formula & space group & case & method & density of states within about 0.2 eV of the Fermi energy [states/eV per atom] & average Fermi velocity [10⁵ m/s] & E$_{strain}$ [meV per atom] & average of the two in-plane principal stresses (tension taken as positive) [GPa] \\
\hline
B2 RuAl & Pm-3m & +1% biaxial strain in the (001) plane & DFT (PBEsol) & 0.798 & 5.530 & 2.561 & 3.222 \\